Computed values

compound & system & theory & remark & transition-state energy referenced to the vapour-phase reactant [eV] \\
\hline
MoO2Cl2* dissociation to MoO2Cl* + Cl* on Si/Mo(321) with 5.4 Si atoms/nm² & slab cell with a surface area of 1.11 nm² & rev-vdW-DF2 & this method missed its lab check on clean surfaces' barriers; the barrier may be too high, as the path starts above the reactants' lowest state & -3.30 \\
HCHO* → CH2* + O* on Ru(0001) with 0.6 p-cymene molecules per nm² preadsorbed & 1.59 nm² cell, cymene: p-cymene & rev-vdW-DF2 & this method missed its lab check on clean surfaces' barriers; any barrier to entering the layer is left out & -0.52 \\
reaction Ir(EtCp)(CO)2* → Ir(EtCp)(CO)* + CO* on Ir(111) precovered with 1.9 (EtCp) per nm² & slab cell with a surface area of 1.61 nm² & r²SCAN+rVV10//rev-vdW-DF2 & the same calculation in rev-vdW-DF2 missed its lab check on clean surfaces' barriers & -3.19 \\